Calculated properties

orthorhombic BaInF₅ (Immm) by r²SCAN -> electron effective mass 0.63 m_e
monoclinic Pd₃InSb₂ (P2₁/m) by r²SCAN -> plasma frequency 4.41 eV, rms Fermi velocity 6.79 ×10⁵ m/s, resistivity times mean free path 18.2 ×10⁻¹⁶ Ω m², lowest plasma frequency 3.44 eV, highest plasma frequency 4.93 eV, resistivity times mean free path along best axis 14.5 ×10⁻¹⁶ Ω m²
monoclinic KNa₂POS₃ (Cm) by r²SCAN -> energy above hull 26 meV/atom, cohesive energy 3.68 eV/atom, density 2.16 g/cm³
trigonal potassium lanthanum ferrocyanide (KLaFe(CN)₆) (P3̄1c) by r²SCAN -> field gradient Vzz (K) 1.11 ×10²¹ V/m², field gradient's asymmetry (K) 0.00, quadrupole coupling size (K) 1.62 MHz, highest NQR line (K) 0.811 MHz, field gradient Vzz (La) 8.80 ×10²¹ V/m², field gradient's asymmetry (La) 0.00